Calculated properties

Q: What does GGA-PBEsol give for the (100) facet of Ag$_{2}$Ca$_{3}$F$_{8}$ [P2/m] (13.3 Å film)?
A: The IP is 5.5 eV.

Task: estimate the HISS result for SbTe$_{5}$ [P2/m].
Answer: N(E) within ~0.4 eV of E$_{F}$ 0.348 states/eV per atom

Task: estimate the HSE result for the (110) facet of Ag$_{5}$ZrMg$_{4}$ [P4/mmm] (8.9 Å film).
Answer: computed VBM–CBM gap 0.0 eV

Task: estimate the PET-MAD-S 1.6 (machine-learned potential) result for Zn$_{2}$HgCdSe$_{4}$ [Pm].
Answer: mean atomic volume 26 Å3/atom

Q: What does MACE-MPA-0 (machine-learned potential) give for Si replacing P (Si$_{P}$) in CuNaCsP [P2$_{1}$/m] (1 in 8)?
A: The ΔE$_{sub}$ is 1.7 eV.

Task: estimate the GGA-PBEsol result for the (10-10) surface of La3RhAg2In3 [P-62m] (13.0 Å film).
Answer: N(E) within ~0.2 eV of E$_{F}$ 0.908 states/eV per atom

Q: What does OFR2 give for Ag$_{2}$SbTe$_{2}$Se [Cmc2$_{1}$] (remark: doubtful: it includes the strain energy of another functional's geometry)?
A: The ΔH$_{f}$ is 0.0 eV per atom.

Task: estimate the DD-PBE0 result for a neutral Se interstitial in La2SeF2Cl2 [R-3m] (28-atom cell).
Answer: computed widest gap in the density of states around E$_{F}$ 3.400 eV and computed HOMO-LUMO energy gap ΔE$_{HL}$ 3.400 eV